{"compound": "hydroxylated α-Al2O3(0001), with 15.3 bridging OH per nm²", "system": "I atom (bonded to Si; accepting 2 H bonds from O; one of 2 alike) of intact adsorbed SiH2I2, coverage 0.73 per nm²", "method": "PBEsol ΔSCF on r²SCAN+rVV10 geometries", "remark": "its lab check passed, but had no case like this", "I 3d5/2 core ionization energy (relative to the vacuum level of the surface with no adsorbate, calibrated using one experimental peak) [eV]": 623.36}
{"compound": "amorphous gallium-zinc oxide (2:1 Ga:Zn)", "system": "Ga atom (bonded to 4 O; 3.97 Å from the defect) at an O vacancy holding two H (charge 0; as two H on metals; the missing O was bonded to 3 Ga; nearest metals Ga at 1.9 Å, Ga at 2.0 Å, Ga at 2.4 Å, Ga at 3.3 Å and Ga at 3.4 Å)", "method": "r²SCAN", "remark": "not checked against measurements; a learned potential made the glass; with the core hole its sign may differ", "initial-state contribution to the Ga 1s binding energy shift from the average over Ga atoms in the defect-free film [eV]": 0.23, "change in the atom's initial-state Ga 1s binding energy on introducing the defect [eV]": -0.07}
{"compound": "an isolated pair of neutral Mg and Ge atoms", "system": "lowest electronic state found, spin-unrestricted", "method": "scalar-relativistic r²SCAN", "number of spin-up minus spin-down electrons with the atoms 0.2 Å apart": 2, "number of spin-up minus spin-down electrons with the atoms 0.25 Å apart": 0.00, "number of spin-up minus spin-down electrons with the atoms 0.3 Å apart": 0.00, "number of spin-up minus spin-down electrons with the atoms 0.35 Å apart": 0.00, "number of spin-up minus spin-down electrons with the atoms 0.4 Å apart": 0.00, "number of spin-up minus spin-down electrons with the atoms 0.45 Å apart": 0.00}
{"compound": "the reaction cyclo[C(CHCH)CHCHCHCH]* + O* → cyclo[C(CHC)CHCHCHCH]* + OH* on Ru(10-11)", "method": "rev-vdW-DF2", "remark": "this method missed its lab check", "ΔE‡ from the separately adsorbed reactants [eV]": 1.36}
{"compound": "gas-phase ligand exchange Ni(acac)2 + BH3 → NiH(acac) + BH2OC(CH3)(CHC(CH3)(O))", "system": "acac: acetylacetonate", "method": "r²SCAN-D4//ωB97X-D3(BJ)", "remark": "not checked against measurements; a ground state's spin is unsure", "heat of reaction ΔH at 298 K [kJ/mol]": -6.0}
{"compound": "NH2/NH-terminated β-Si3N4(0001) (6.0 NH2/nm², 6.0 NH/nm²)", "system": "etch step (*N)2(*NH)GeF + H2O(g) → (*N)2GeF(OH)···*NH2 (H2O adding across the Ge-N back bond (to *NH); Ge in place of the reacting Si atom), simulation cell of 1.50 nm²", "method": "r²SCAN+rVV10", "Ge-O distance at the transition state (a bond that the reaction forms) [Å]": 2.04, "N-H distance at the transition state (a bond that the reaction forms) [Å]": 1.31, "scissile O–H bond length in the transition structure [angstrom]": 1.17, "lower bound on the wavenumber of the unstable (imaginary) mode at the TS [cm^-1]": 979}
{"compound": "Al/Co-terminated CoAl(110) with adsorbed CH3N(CH3)CH2CHN(CH2)CH3", "method": "r²SCAN+rVV10//rev-vdW-DF2", "remark": "the same calculation in rev-vdW-DF2 missed its lab check; the slab's lower magnetic state isn't used", "formation energy w.r.t. CH4(g) + NH3(g) + H2(g) [eV]": 5.47}
{"compound": "InGaZnO4", "space_group": "P2/m", "system": "interstitial O, Ga and Zn ordered in rows, charge -1, spin 1/2, about Cs symmetry, nucleus: Zn with 5 O at 1.96 to 2.15 Å, 1.96 Å from the atom with the most spin, mean of 2 alike", "method": "PBEsol on HSE06 geometries", "remark": "this charge is never the stable one; the state is in doubt", "quadrupole coupling constant of ⁶⁷Zn [MHz]": -17.2, "integrated spin magnetization in the atom's Voronoi volume [electrons]": 0.001}
{"compound": "(101) surface of α-cristobalite SiO2 with a single-silanol density of 4.9 nm⁻²", "system": "V atom (bonded to O and 3 Cl, and to O of the surface) of intact adsorbed VOCl3, adsorption density 0.61 nm⁻²", "method": "r²SCAN+rVV10", "length of the V–O bond [angstrom]": 1.57, "minimum V–Cl bond length [angstrom]": 2.16, "maximum bond distance r_max(V–Cl) [angstrom]": 2.22, "bond length between adsorbate V and surface O [angstrom]": 2.25, "vertical position with respect to the top non-H surface atom prior to adsorption [angstrom]": 1.6}
{"compound": "cubic CoSi2", "space_group": "Fm-3m, #225", "system": "isolated 0.75 nm thick (110) slab, slab of 4 atomic layers, ordered N adlayer (5 atoms/nm²) on the top surface", "method": "RPBE on rescaled r²SCAN geometries", "remark": "not checked against measurements", "[E(slab + n N) − E(slab) − (n/2) E(N2)]/n without ZPE [eV]": 0.26}
{"compound": "bare MgO(100) surface", "system": "N atom (bonded to 2 C and Ti) of intact adsorbed Ti(NMe2)4, adsorption density 0.71 nm⁻²", "method": "PBEsol ΔSCF on r²SCAN+rVV10 geometries", "remark": "its lab check passed, but had no case like this", "N 1s core ionization energy (relative to the vacuum level of the surface with no adsorbate, calibrated using one experimental peak) [eV]": 402.27}
{"compound": "Zn on Sn's site in free-standing monolayer 1T-SnS2", "method": "HSE06", "remark": "such sites, shapes and spins missed their lab check", "M_tot (spin only, q = +2) [μB]": 0.0, "d(Zn–S) to the nearest neighbour at q = +2 [angstrom]": 2.29, "q_Bader(Zn), charge state +2 [e]": 0.96, "M_tot (spin only, q = +1) [μB]": 1, "d(Zn–S) to the nearest neighbour at q = +1 [angstrom]": 2.32, "q_Bader(Zn), charge state +1 [e]": 0.97}